At the LDA level, a sheet of SnGeSe₄ (P2/m) (1L) shows an E_vac − E_VBM of 5.94 eV.

According to LAK, the (11-20) surface of YSeH (P-6m2) (slab thickness = 7.6 Å) has an E_vac − E_VBM of 5.29 eV.

According to LDA, the (11-20) surface of 2H-CuInO2 (P63/mmc) (6.6 Å film) has an E_vac − E_VBM of 5.01 eV.

According to r²SCAN, the (010) surface of In₂AlPAs₂ (Imm2) (slab thickness = 18.7 Å) has an E_vac − E_VBM of 5.21 eV.

At the PBE level, the (11-20) surface of Mg₄SiGe (R-3m) (slab thickness = 4.5 Å) shows an E_vac − E_VBM of 3.77 eV.

According to PBE+D4, the (100) surface of beta-gallium(III) oxide (C2/m) (slab thickness = 18.2 Å) has an E_vac − E_VBM of 7.12 eV.

At the PBE+D3 level, the (10-11) surface of SrAl₂Si₂ (P-3m1) (slab thickness = 6.5 Å) shows an E_vac − E_VBM of 4.27 eV.

At the HSEsol level, the (11-20) surface of CdHgTe₂ (P3m1) (slab thickness = 9.2 Å) shows an E_vac − E_VBM of 5.77 eV.

At the HSEsol level, a sheet of WSTe (R3m) (2 layers thick) (remark: doubtful) shows an E_vac − E_VBM of 6.12 eV.

According to PBEsol, the (11-20) surface of hexagonal gallium phosphide (slab thickness = 7.8 Å) has an E_vac − E_VBM of 5.59 eV. In the lab, GaP (F-43m) shows an ionisation energy of 6.01 eV.

At the r²SCAN level, a (110) film of MgO (about 8 Å thick, with Cd for the outermost Mg) shows an E_vac − E_VBM of 5.38 eV.

According to PBE+D3(BJ), the (11-20) surface of MgZn₂Te₃ (P3m1) (slab thickness = 8.7 Å) has an E_vac − E_VBM of 5.39 eV.